| compound | symmetry | system | method | remark | result |
|---|---|---|---|---|---|
| surface reaction IrH(PF₃)₄(ads) → IrH(PF₃)₃(ads) + PF₃(ads) on CO-covered Ir(111) (5.6 CO per nm²) | - | 1.61 nm² of surface per periodic cell | harmonic transition-state theory on RPBE//rev-vdW-DF2 | an adsorbed state may be short-lived; no saddle was found on the path; the reactant is unbound in this method, so this means little | log10 of the rate constant of the forward reaction in s⁻¹ at 200 °C -16.8; log10 of the rate constant of the forward reaction in s⁻¹ at 300 °C -11.6; log10 of the rate constant of the forward reaction in s⁻¹ at 400 °C -7.9 |
| Cl/Si₀.₅Ge₀.₅(100)-(2×1) with two Cl per dimer, one on each atom | - | surface Si atom (bonded to Cl and 2 Si, and to C of the adsorbate; 2.0 Å below the adsorbate-free surface's top heavy atom) beside reacted C2H4 (inserted into a surface Ge-Si bond), coverage = 0.82/nm2 | PBEsol ΔSCF on r2SCAN+rVV10 geometries | one random arrangement of the alloy; other products may be lower | Si 2p3/2 binding energy (referenced to the vacuum level of the adsorbate-free surface, calibrated to one measured line) 106.02 eV; Si 2p3/2 CLS relative to the substrate component 0.65 eV |
| Bi solute at the Σ13 (510)/[001] symmetrical tilt grain boundary of bcc Mo | - | solute on the Mo site 1.3 Å away from the interface plane, boundary area of 0.76 nm² per solute atom | r²SCAN | this method missed its lab check | segregation energy ΔE_seg from a bulk Mo substitutional site (negative if bound) -0.91 eV |
| AlH(CH₃)₂Cl* + RuCl₃* → Al(CH₃)₂Cl* + RuHCl₃* step on the (110) surface of RuAl with mixed Al/Ru termination | - | - | rev-vdW-DF2 | this method missed its lab check; an earlier saddle may be higher; the top lies below the separated reactants or products | energy barrier measured from the isolated adsorbed reactants -0.11 eV |
| hydroxylated anatase TiO2(001), with 4.7 terminal OH per nm² | - | C atom (in C6H16N2Ti; bonded to 2 H, N and C; one of 2 alike) of the adsorbed product of the step O-H* + O-Ti(NEtMe)3* → (O)2Ti(NEtMe)2* + HNEtMe (earlier: Ti(NEtMe)4 binds at O-H and loses NEtMe as HNEtMe), coverage 0.78 per nm² | HSE06 ΔSCF on r2SCAN+rVV10 geometries | not checked against measurements; the real surface's full reconstruction is left out; the product may have lower forms | core-level C 1s binding-energy shift (relative to C bonded to 2 H, N and C in gaseous Ti(NEtMe)4) 0.23 eV |
| NiPr₂⁺ (rearranged structure) + ZrCl₃⁻ ion-pair channel of electron collisions with ZrCl₃(NiPr₂) in the gas phase | - | - | PBE0-D3(BJ)//ωB97X-D3(BJ) | not checked against measurements; a ground state's spin is unsure | 0 K thermochemical limit for the reaction 7.23 eV |
| zinc-blende AlAs | F-43m | Ge on As's site, charge +1, 2 unpaired electrons, no free-carrier scattering, 1e20 defects/cm³ | PBEsol (partly with r2SCAN force constants) + T-matrix and Boltzmann transport | the same calculation in r2SCAN missed its lab check on dopants that give free carriers; the defect's scattering is probably a little low; leaves out scattering by the defect's spin or reorientation; rough, as its electronic state depends on the k-points; sensitive to a small gap between the defect's levels | 300 K lattice thermal conductivity with phonon MFPs boundary-limited to 20 nm 5.99 W/m-K; 300 K lattice thermal conductivity with phonon MFPs boundary-limited to 100 nm 12.0 W/m-K; 300 K lattice thermal conductivity with phonon MFPs boundary-limited to 1000 nm 21.9 W/m-K |
| monoclinic zirconium(IV) oxide | P2₁/c | chlorine incorporated on the oxygen sublattice paired with germanium incorporated on the zirconium sublattice, charge 0, spin 1/2, on the O site with 3 Zr at a mean 2.09 Å, about C1 symmetry, nucleus: Zr with 6 O at 2.05 to 2.24 Å and 1 Cl at 2.44 Å, 4.57 Å from the atom with the most spin | DD-PBE0 on HSE06 geometries | this charge is never the stable one; the isotropic part lacks core polarization | ⁹¹Zr dipolar hyperfine term T (A∥ = a_iso + 2T) -2.11 MHz |
| the gas-phase dissociation CoCp(NCMe) → CoCp + MeCN | - | NCMe: acetonitrile | B2GP-PLYP-D3(BJ)//ωB97X-D3(BJ) | not checked against measurements; a ground state's spin is unsure; spin-contaminated | bond dissociation energy at 0 K 0.92 eV |
| wurtzite zinc monoxide | P6₃mc | sulfur incorporated on the oxygen sublattice paired with an oxygen vacancy defect, charge +1, spin 1/2, about Cs symmetry, nucleus: Zn with 2 O at 1.93 Å and 1 S at 2.24 Å, with the most spin | r2SCAN on HSE06 geometries | this charge is never the stable one | C_Q(⁶⁷Zn) 31.5 MHz; Voronoi spin population of the atom 0.182 electrons |
| Ge on Ga's site with added H near the interface of Al2O3 on cation-terminated In0.5Ga0.5As(001) | - | 3.6 Å into the In0.5Ga0.5As from interface 1, the upper cation-terminated (001) face of In0.5Ga0.5As against Al2O3 | HSE | one site in one model | total spin moment in charge state 0 0.00 μ_B |
| B_C with added H near the interface of SiO₂ on the 4H polytype of SiC, (11-20) face | - | 2.2 Å deep in the 4H-SiC, measured from interface 1 | TASK | one site in one model; one charge is only metastable; the passivant doesn't stay bonded at the defect; the same calculation in HSE06 missed its lab check | thermodynamic transition level ε(-1/-2) relative to the 4H-SiC valence band maximum 3.29 eV |
| [Bi(C₂H₇NO)(OH)(H₂O)₃]²⁺(aq) | - | pentagonal pyramidal, singlet, ligand bound by 1 alcohol OH and 1 amine N, protonated at coordinated alcohol O; ligand, in any protonation state: ethanolamine | ωB97M-V/SMD//B3LYP-D4 with 12 explicit outer waters | - | summed IAO partial charge of the outer waters 0.29 e |
| fluorinated monoclinic HfO₂(001) with 7.6 bridging F per nm², then modified by replacing O with 2 F at 0.9 per nm² | - | recoil ejection of HfF3 from the surface, collective outward surface-normal recoil of 23.94 eV on HfF₃ with its co-shared ligands, 4 Hf-O and 3 F-Hf substrate bonds, Hf 2.30 Å below the highest atom, 1.06 nm² cell, 0 K, one trajectory | r2SCAN molecular dynamics | may be off, as the trajectory didn't conserve energy well | rise in potential energy 13.29 fs into the simulation 2.92 eV; rise in potential energy 26.16 fs into the simulation 5.76 eV; rise in potential energy 39.89 fs into the simulation 7.74 eV; rise in potential energy 54.9 fs into the simulation 9.12 eV; rise in potential energy 72.59 fs into the simulation 11.36 eV; rise in potential energy 90.39 fs into the simulation 11.25 eV |
| gaseous Ru(EtCp)Et | - | name: ethyl(ethylcyclopentadienyl)ruthenium | G0W0@ωB97X-D3(BJ)//ωB97X-D3(BJ) | not checked against measurements | BE of occupied level 19 (levels counted from the highest, degeneracies grouped) 19.6 eV; BE of occupied level 20 (levels counted from the highest, degeneracies grouped) 20.3 eV; BE of occupied level 21 (levels counted from the highest, degeneracies grouped) 22.3 eV; BE of occupied level 22 (levels counted from the highest, degeneracies grouped) 23.9 eV; BE of occupied level 23 (levels counted from the highest, degeneracies grouped) 24.6 eV; BE of occupied level 24 (levels counted from the highest, degeneracies grouped) 26.7 eV |
| bare Ta(110) | - | reaction WCl5 → WCl4* + Cl* (dissociative adsorption), 1.23 nm² cell | r2SCAN+rVV10 | this method missed its lab check on barriers; no saddle was found; the barrier from the intact adsorbed state is unknown | energy barrier measured from the start of the path 0.00 eV |
| amorphous Ga-Zn-O with Ga:Zn = 1:1 | - | O atom (bonded to 2 Ga and 1 Zn; 3.08 Å from the defect) at interstitial H (charge -1; as H on metal; nearest metals Zn at 1.7 Å, Zn at 1.7 Å, Zn at 3.2 Å, Ga at 3.3 Å and Ga at 3.3 Å) | r²SCAN | such values missed their lab check; a learned potential made the glass; usually not the lowest form at this charge | C_Q(¹⁷O) -4.82 MHz; η (EFG) 0.49 |
| β-Si3N4(0001) with 6.0 NH2 and 6.0 NH per nm² | - | etch step (*N)2(*NH)Si(NH2) + HF(g) + NH3(g) → (*N)(*NH)SiF(NH2) + *NH + NH3(g) (HF breaking the Si-N back bond (to *N), with NH3 as the proton's relay), 1.50 nm² cell | HSE06-D3(BJ)//r2SCAN+rVV10 | not checked against measurements | energy change of reaction, separated reactants to products after desorption 0.71 eV; best-site net reaction energy including product desorption, relative to the separated reactants -0.21 eV; ΔE from separated reactants to adsorbed products, prior to desorption 0.41 eV |
| H-doped MgZnO₂ (Pmc2₁), 6.25% H_O, 2.6×10²¹ cm⁻³ | - | ordered alloy, periodic array of neutral dopants, site beside 2 Mg and 2 Zn, at the undoped r2SCAN lattice, site symmetry m, no spin-orbit coupling | LAK on r2SCAN geometries | the same calculation in HSE06 missed its lab check; another form is close in energy, and other methods may prefer it | calculated host band gap change from the same number of free electrons alone (jellium countercharge, no dopant atoms) -0.029 eV; optical bandgap increase of the undoped host with as many excess electrons in a homogeneous neutralizing background 1.556 eV; optical mass m_opt with the donors replaced by host atoms and jellium at the same free-electron count 0.595 m0; bare plasma frequency ω_p of the dopant-free host with equally many electrons in jellium 2.48 eV |
| the reaction SiH4* → SiH3* + H* on Si-terminated Mo3Si(110) precovered with 3.0 CO per nm² | - | 1.35 nm² cell | optB88-vdW//rev-vdW-DF2 | not checked against measurements | reaction energy for separately adsorbed reactants and products 0.23 eV |
| an As vacancy near the interface of HfO2 on Ga-terminated GaAs(001) | - | 1.8 Å into the GaAs from interface 1, the upper cation-terminated (001) face of GaAs against HfO2, at a site bonded to 4 Ga | HISS | one site in one model; one charge is only metastable; includes a wider rearrangement of the stack; not converged with the cell's size; the same calculation in HSE06 missed its lab check | defect transition level (-1/-2) above E_V of GaAs 1.97 eV |
| bare Ti(0001) substrate | - | ordered monolayer of the phosphonic acid C18H39O3P (R-PO(OH)2 → RPO3H* + ½ H2, R = octadecyl) | rev-vdW-DF2 | not checked against measurements; r2SCAN+rVV10's magnetism here may be an artefact; a small difference, which magnifies errors; at one density or more, a packing that reacted further is lower, so the layer may not last; at one density or more, without spin, though the layer may be magnetic; at one density or more, a packing with broken molecules is lower, so the layer may not last | grafting energy per additional molecule between grafting densities of 3.37 and 3.85 nm⁻² (negative = favourable) -3.3 eV |
| amorphous phase of Si₄O₅N₂ | - | one Cl2 molecule, at one cell's bottleneck, in a ring of 7 Si, 3 N and 4 O atoms, centred 2.13 Å from the nearest atom of the undisturbed glass, closest contact Cl to O 2.57 Å | r2SCAN+rVV10 | a learned potential made the glass; for the intact gas, which may also react with the glass | site-to-site jump distance across the barrier 7.3 Å; maximum displacement of any glass atom between the initial and final states of the hop 0.5 Å; E_m of that single hop from its higher-energy site (coarser settings) 2.66 eV; barrier height of that single hop above the lower of its two minima, at coarser numerical settings 4.17 eV |
| 4H-SiC | P63mc | B on C's site next to Mg on Si's site, on the quasi-cubic site of C and the quasi-cubic site of Si, net spin 1 μB at charge +2 and 2 μB at charge +1 | HISS | it has rearranged away from the named sites; one charge is never the lowest (negative U); the same atoms are lower as another defect; from an extrapolated curve; such barriers missed their lab check, and real ones can be far lower | classical thermal barrier for electron capture from the 1D configuration-coordinate model, starting charge state +2 1.05 eV; classical thermal barrier for hole capture from the 1D configuration-coordinate model, starting charge state +1 1.07 eV |